First-principles data

Task: estimate the PBEsol+SOC result for a substitutional Mo impurity at the Ga site in Ga2S2Te in I41md, tetragonal (1 in 16) (remark: doubtful: the run may have ended in a false, metastable or unconverged electronic or spin state).
Answer: net spin magnetisation per cell 1.015 μB, largest on-site spin moment 0.756 μB and magnitude of the largest atomic orbital magnetic moment 0.029 μB

Q: What does r²SCAN give for Br4K2Te in I4/mmm, tetragonal?
A: The volume per atom is 36.1 Å³ per atom.

Q: What does DFT-LDA give for α-Ta5Si3 in I4/mcm?
A: The D(E) averaged from about 0.4 eV below to about 0.4 eV above E_F is 0.382 states/eV per atom.

Task: estimate the HSE result for AgBi6In12 in R-3, rhombohedral.
Answer: D(E) averaged from about 0.4 eV below to about 0.4 eV above E_F 0.430 states/eV per atom

Task: estimate the HSE result for the (001) surface of zinc oxide (ZnO) in Pnma, orthorhombic (5.2 Å film).
Answer: mean nearest-neighbour distance 1.900 Å, geometric slab thickness excluding atomic radii 2.405 Å and minimum interatomic distance 1.900 Å

Task: estimate the r²SCAN result for neutral In on the Zn site in Ag3InZn3 in P63/m, hexagonal (28-atom cell).
Answer: average outward relaxation of the first-neighbor shell around the defect 0.076 Å and maximum displacement of a host atom from its unrelaxed position 0.116 Å

Q: What does HSE give for CsHO in Cmc21, orthorhombic?
A: The Voigt–Reuss–Hill shear modulus is 7.25 GPa, the E_Hill is 18.38 GPa, the VRH Poisson's ratio is 0.267, the longitudinal sound velocity v_l (polycrystalline) is 2.308 km s⁻¹, the polycrystalline transverse sound velocity is 1.300 km s⁻¹ and the Θ_D (elastic) is 160.4 K.

Q: What does HISS give for YHOSe in P21/m?
A: The calculated E_g (direct) is 4.189 eV.

Task: estimate the optB88-vdW result for BaO4SrZn2 in Amm2, orthorhombic.
Answer: volume per atom 14.9 Å³ per atom

Task: estimate the r2SCAN+rVV10 result for a neutral vacant Pb site in dugganite-type Mn3O14P2Pb3Te (46-atom cell, from the pure elements) (remark: not the ground state; doubtful: it includes the strain energy of another functional's geometry).
Answer: E_f 2.86 eV

Task: estimate the HISS result for the AlBTa (001) surface in Cmcm, orthorhombic (7.7 Å film).
Answer: D(E) averaged from about 0.2 eV below to about 0.2 eV above E_F 0.237 states/eV per atom

Q: What does GGA-PBEsol give for AsCaGa2O7P in R3, rhombohedral?
A: The volume per atom is 14.9 Å³ per atom.

Task: estimate the r²SCAN result for As substituting for Se (site 4 of 4) in MgZn2Se2Te in P3m1 (1 in 12).
Answer: lattice parameter a 4.154 Å, unit cell dimension c 20.74 Å, ⟨d_NN⟩ (dopant site, 4-fold coordination) 2.454 Å and relative change in mean atomic volume -0.385 %

Task: estimate the MS-PBEl result for a substitutional As impurity at the P site in a sheet of AgF12P2 (1 in 6).
Answer: workfunction 9.45 eV

Task: estimate the r²SCAN result for Ag2AuNi in Cmmm, orthorhombic.
Answer: D(E) averaged from about 0.4 eV below to about 0.4 eV above E_F 0.873 states/eV per atom, Voigt–Reuss–Hill shear modulus 37.26 GPa, E_Hill 102.4 GPa, VRH Poisson's ratio 0.375, longitudinal sound velocity v_l (polycrystalline) 3.845 km s⁻¹ and polycrystalline transverse sound velocity 1.721 km s⁻¹

Q: What does GGA-PBEsol give for a substitutional Pb impurity at the Al site in B2 AlPd (1 in 16)?
A: The substitutional energy is 2.49 eV.

Q: What does r2SCAN+rVV10 give for a substitutional As impurity at the Ag site in silver aluminum sulfide (AgAlS2) in P3m1, trigonal (1 in 9)?
A: The net spin magnetisation per cell is 2 μB and the largest on-site spin moment is 0.482 μB.

Task: estimate the MACE-MPA-0+D3(BJ) (machine-learned potential) result for a neutral Se vacancy (site 2 of 3) in Ga4Se3S in Pmn21 (32-atom cell, from the pure elements).
Answer: E_f 2.77 eV

Task: estimate the HISS result for a neutral vacant La site (site 1 of 3) in CaLa3Pt2 in Pmc21, orthorhombic (24-atom cell).
Answer: D(E) averaged from about 0.4 eV below to about 0.4 eV above E_F 0.715 states/eV per atom

Task: estimate the r²SCAN result for the BaLaTe2 (10-10) surface in R-3m, rhombohedral (5.4 Å film).
Answer: surface energy γ 0.67 J m-2

Q: What does HSE give for Mo3Nb2W2 in C2/m, monoclinic?
A: The calculated electronic band gap is 0.00 eV.

Q: What does HSEsol give for a (110) thin film of AlCuPdZn (about 11 Å thick, with Ga for the outermost Al)?
A: The calculated electronic band gap is 0.00 eV.

Task: estimate the rMS-RPBEl result for La4Sc in I4/mmm (remark: doubtful: it includes the strain energy of another functional's geometry).
Answer: E_f 0.03 eV atom⁻¹

Q: What does HISS give for the (0001) surface of La2Pd6P in R-3m (5.7 Å film) (remark: doubtful: it includes the strain energy of another functional's geometry)?
A: The surface energy γ is 1.02 J m-2.

Task: estimate the GGA-PBEsol result for CrFe2V in F-43m, cubic.
Answer: elastic stiffness constant C44 124.9 GPa, largest on-site spin moment 1.831 μB and VRH Poisson's ratio 0.298

Task: estimate the GGA-PBEsol result for SmRhO3 in Pnma.
Answer: magnetic moment 1.00 Bohr magnetons per atom

Q: What does DFT-LDA give for an atomically thin sheet of MoNbS3Se in Pm, monoclinic (4 layers)?
A: The D(E) averaged from about 0.2 eV below to about 0.2 eV above E_F is 0.589 states/eV per atom.

Q: What does HSE give for Mo3S4 in R-3?
A: The calculated largest eigenvalue gap in the neighborhood of the Fermi level is 0.596 eV and the calculated HOMO-LUMO gap is 0.030 eV.
As measured, it has a band gap of 0 eV (Mo6PbS8 type, a metal, no gap).

Task: estimate the r²SCAN result for the MgPd2Sr (11-20) surface in R-3m, rhombohedral (9.0 Å film) (remark: doubtful).
Answer: D(E) averaged from about 0.2 eV below to about 0.2 eV above E_F 0.366 states/eV per atom

Q: What does HSE give for the Cu8Pt (001) surface in I4/mmm, tetragonal (3.6 Å film) (remark: doubtful)?
A: The D(E) averaged from about 0.2 eV below to about 0.2 eV above E_F is 0.218 states/eV per atom.

Task: estimate the PET-OMAD-S (machine-learned potential) result for B2CY in Pbam, orthorhombic.
Answer: E_f -0.60 eV atom⁻¹

Q: What does r2SCAN+D3(BJ) give for HfPtSe3Te in P1, triclinic?
A: The mass per unit volume is 8.083 g/cm3, the mean nearest-neighbour distance is 2.573 Å and the Hf–neighbour distance averaged over the 8 closest atoms is 2.862 Å.